Sm(OH)2Br (space group P2_1/m, no. 11) was studied in r2SCAN+rVV10, where its hole mass (along a) equals 0.67 m_e, its hole mass (along b) equals 2.2 m_e and its hole mass (normal to the ab plane) equals 9.9 m_e.

Within r2SCAN, silicon(IV) oxide (space group Pna2_1, no. 33) is found to have a hole mass (along b) of 2.3 m_e, a hole mass (along a) of 2.5 m_e and a hole mass (along c) of 6.3 m_e.

NaSrVF6 (space group P312, no. 149) was studied in r2SCAN+U, where its hole mass (along c) equals 41 m_e.

Within r2SCAN+U, Ba3U4O12 (space group C2/m, no. 12) is found to have a hole mass (at 3° from the normal to the ab plane) of 14 m_e and a hole mass (at 3° from a) of 38 m_e.

Ba3GeS5 (space group Pnma, no. 62) was studied in r2SCAN+rVV10, where its hole mass (along a) equals 1.0 m_e, its hole mass (along c) equals 5.6 m_e and its hole mass (along b) equals 10 m_e.

bismuth(III) iodide (space group P-31m, no. 162) was studied in r2SCAN+rVV10, where its hole mass (in the ab plane) equals 1.9 m_e and its hole mass (along c) equals 1.5 m_e.

YMnInTe3 (space group P2_1/m, no. 11) was studied in r2SCAN+rVV10, where its hole mass (at 5° from a) equals 0.24 m_e, its hole mass (along b) equals 0.30 m_e and its hole mass (at 5° from the normal to the ab plane) equals 3.7 m_e.

LaZrSbO6 (space group P312) was studied in r2SCAN, where its hole mass (in the ab plane) equals 9.4 m_e and its hole mass (along c) equals 4.3 m_e.

Cs3SrNi2F9 (space group P-3m1, no. 164) was studied in r2SCAN+U, where its hole mass (in the ab plane) equals 22 m_e.

Ba4Hf3O10 (space group I4/mmm, no. 139) was studied in r2SCAN, where its hole mass (in the ab plane) equals 3.8 m_e and its hole mass (along c) equals 3.7 m_e.

Within r2SCAN+rVV10, C12H32Er2O22 (space group P-1) is found to have a hole mass (at 10° from [111]) of 2.8 m_e, a hole mass (at 28° from the normal to the bc plane) of 16 m_e and a hole mass (at 5° from [01−1]) of 36 m_e.

K3LiZr3S8 (space group R-3m, no. 166) was studied in r2SCAN, where its hole mass (in the ab plane) equals 0.91 m_e and its hole mass (along c) equals 5.4 m_e.

Within r2SCAN, xenotime thulium(III) phosphate is found to have a hole mass (in the ab plane) of 2.2 m_e and a hole mass (along c) of 8.1 m_e.

Within r2SCAN+rVV10, ordered LiBaAs0.5P0.5 (space group P-6m2, no. 187) is found to have a hole mass (in the ab plane) of 0.58 m_e and a hole mass (along c) of 0.60 m_e.

Within r2SCAN, Li2V(AsO4)(CO3) (space group P2_1/m, no. 11) is found to have a hole mass (along b) of 2.0 m_e.

Ba3TaN3Cl2 (space group P6_3cm, no. 185) was studied in r2SCAN, where its hole mass (in the ab plane) equals 3.2 m_e and its hole mass (along c) equals 3.6 m_e.